Calculated properties

ZrTiS4 (space group P2/m), sheet, 2 layers
functional: LDA
electron affinity: 6.02 eV

Ga (space group #63), (010) facet, thickness t = 8.0 Å
functional: WC
average DOS within approximately ±0.2 eV of the Fermi level: 0.513 states/eV per atom

Ge11Si (space group #146), neutral Si monovacancy, 48-atom cell, Si-rich growth conditions
functional: PBEsol
remark: doubtful
defect formation energy: 2.05 eV

AuBa2Ga3Ge4 (space group #115), neutral Au-on-Ga antisite defect (5-fold site), supercell size: 40 atoms
functional: rev-vdW-DF2
average DOS within approximately ±0.4 eV of the Fermi level: 0.338 states/eV per atom

As3Ga5PSb (space group #8)
functional: SG4
remark: doubtful: the gap is so narrow that the bands may be inverted
effective mass of electrons: 0.03 m0

SrY2Ag2Al7 (space group C2/m), neutral Y-on-Ag antisite, 36-atom cell, from the pure elements
functional: SevenNet-l3i5 (machine-learned potential)
defect formation energy: 0.77 eV

CdHg4Se3Te2 (space group #8), neutral Te monovacancy (next to 2 Cd and 2 Hg), relative to the pure elements, supercell of 30 atoms
functional: BLYP
defect formation energy: 1.64 eV

Sc6TeS4 (space group C2/m)
functional: r2SCAN
bulk modulus K: 88 GPa

P2Pd2Zr (space group #164), neutral P-on-Pd antisite defect, supercell size: 30 atoms
functional: r2SCAN
average DOS within approximately ±0.4 eV of the Fermi level: 0.462 states/eV per atom

PtS4Ti (space group #164), neutral S monovacancy (site 1 of 4), relative to the pure elements, supercell of 36 atoms
functional: PET-MAD-S 1.6+D3(BJ) (machine-learned potential)
defect formation energy: 2.27 eV

Cu2O3 (space group #65), Ni at the Cu position (site 2 of 3), substituted fraction x = 1/12
functional: r2SCAN
a-axis lattice constant: 7.297 angstrom
unit-cell parameter b: 9.411 angstrom
lattice constant c: 2.861 angstrom
average distance from the dopant site to its 4 nearest neighbors: 1.788 angstrom
relative change in volume per atom: -0.588 %

CaPS3, Se at the P position in a sheet, substituted fraction x = 1/6
functional: HLE17
remark: doubtful: the cell's symmetry or starting geometry may have kept it from a lower structure
max. atomic spin moment ms: 0.197 μ_B

Ru3Ir (space group Pmmn), (100) surface, 4.3 Å film
functional: HSE06
average DOS within approximately ±0.2 eV of the Fermi level: 0.630 states/eV per atom

CN (space group #58), As at the C position, substituted fraction x = 1/16
functional: PBEsol
substitution energy: 7.12 eV

CuHfRhZn (space group #216), (110) facet, thickness t = 6.6 Å
functional: SOGGA
remark: doubtful: it includes the strain energy of another functional's geometry
surface energy γ: 1.89 J m-2

TaSn4S6Se4 (space group P3m1), N substituting for S (site 6 of 6), 1 in 18
functional: HSE06+D3(BJ)
substitution energy: 3.16 eV